First-principles data

crystal & space group & system & functional & computed E$_{g}$^dir [eV] \\
\hline
Al$_{6}$PAs$_{2}$Sb$_{3}$ & P3m1 & +1.5% biaxial strain in the (0001) plane & M05 & 1.494 \\
ZrSi4C5 & P3m1 & on the lattice of TiSi4C5 & SCAN+rVV10 & 1.300 \\
Bi$_{4}$Al$_{3}$GaO$_{12}$ (bismuth aluminum gallium oxide) & P$\bar{1}$ & on the lattice of Y4Al3GaO12 & B3LYP & 4.469 \\
ZnInGaSe$_{3}$Te & P1 & - & DFT-HSE06 & 1.946 \\